Calculated properties

r2SCAN with HSE06 band edges gives the point defect Pt_In in tetragonal ordered In₀.₅Al₀.₅P (P4̄m2, no. 115) (with the pure elements as reservoirs) (remark: not checked against measurements) a formation energy ΔE_f with the Fermi level at the center of the bandgap of 1.66 eV and a ground-state defect charge for E_F − E_V = E_g/2 of -1 e. GGA-PBEsol gives a single Os adatom on Si(111), with one Cl on each top Si atom (remark: the same calculation in r2SCAN+rVV10 missed its lab check on barriers; a lower site was missed; the adatom is only metastable, as it can enter the surface; the adatom is metastable, as it's lower once it enters or rearranges the surface; it may sink or react before it hops; it lies within the top layers, so is no ordinary adatom) a hopping diffusion barrier E_hop along the lowest-barrier direction of 1.286 eV. transition-state theory on r2SCAN+rVV10 with PBEsol's prefactor gives a lone In adatom at a square-microfaceted A step on Ru(0001) (remark: this method missed its lab check on barriers; the slab's magnetism may be an artefact; only a scale, as the barrier is under 3 kT) a rate constant k(400 °C) per path for descent of the step by hopping of 5.5e+10 s⁻¹. RPBE on r2SCAN geometries predicts that sodium diffusion by exchange with a vacancy in hexagonal B₂Hf (P6/mmm, no. 191) (on Hf's site, paired with a vacancy of Hf) (remark: not checked against measurements; may not be converged with the cell's size) has an impurity–vacancy binding energy (positive if attractive) of -0.48 eV. rev-vdW-DF2 predicts that solid Yb(C11H21Si2)3 (C11H21Si2 has SMILES C[Si](C)(C)c1cc[c-]([Si](C)(C)C)c1) (molecular crystal, space group P21/c, 4 formula units per primitive cell) has a calculated density of 1.323 g/cm3 and a unit-cell length along the unique axis of 13.459 Å. HSE06-D3(BJ)//r2SCAN+rVV10 gives the reaction In (adatom) + As (top layer) → In (top layer) + As (adatom) (incorporation of an adatom) on clean Si(001)-2×1 whose outermost atomic layer is As (2.36 nm² cell) (remark: not checked against measurements) an E_incorp (negative if energetically favourable) of 0.62 eV. optB86b-vdW predicts that a bilayer of H-MoSTe (S-Mo-Te from the bottom) on H-MoSTe (Te-Mo-S from the bottom) in AbA BaB stacking (sites lettered from the bottom, anions in capitals) (remark: not checked against measurements; sensitive to the choice of valence shells) has a vertical separation between the closest atomic planes of neighboring layers of 3.021 Å. ωB97M(2) with measured sublimation enthalpies and rev-vdW-DF2's formation energy of the solid gives the reaction Sc(N(CH3)2)3(g) + 3 SiH2I2(g) → ScSi(s) + 2 SiHI3(g) + 3 CH3NCH2(g) + 7/2 H2(g) (remark: the same calculation in ωB97M-V missed its lab check) an enthalpy change of the reaction at 298 K of 2.10 eV. CCSD(T)//ωB97X-D3(BJ) predicts that the polar dissociation of an isolated ZrCl₃(NSi₂H₆) molecule by electron impact to isomerized ZrCl₂(NSi₂H₆)⁺ and Cl⁻ (remark: not checked against measurements) has a thermodynamic energy threshold E_thr at 0 K of 7.90 eV. rev-vdW-DF2 predicts that an ordered monolayer of the carboxylic acid C12H24O3 (R-COOH → RCOO* + H*, R = 11-hydroxyundecyl, H* on a surface anion) on bare (001) surface of the monoclinic polymorph of HfO₂ (2.53 molecules per nm², 2 per cell) (remark: includes a rearrangement of the surface) has a gauche defect count of the molecular tails of 0 per cell, an average number of bonds between adsorbate and surface, N_b of 2 per molecule and an average length of the bonds between the molecule's oxygen and surface hafnium of 2.17 Å. PBEsol on r2SCAN geometries gives a lattice C atom given an initial recoil energy in cubic CSi (F4̄3m, no. 216) (bonded to 4 Si, 184-atom cell at 0 K, kicked along [-0.2 -1 -0.57], 29° from pointing at a bonded neighbour, on a line that passes 0.9 Å from the Si atom 1.6 Å ahead, one trajectory after a recoil of 35.7 eV) (remark: not checked against measurements) a maximum potential energy along the trajectory relative to the perfect crystal of 25.24 eV. r2SCAN on HSE06 geometries predicts that the point defect N_B in hexagonal BN (at the measured lattice, charge +1, spin 1/2, about D3h symmetry, nucleus: N with 3 N at 1.38 Å, part of the defect and with the most spin) has a ¹⁴N quadrupole coupling constant e²qQ/h of -6.16 MHz and a spin-up minus spin-down electron count in the atom's Voronoi cell of 0.453 electrons.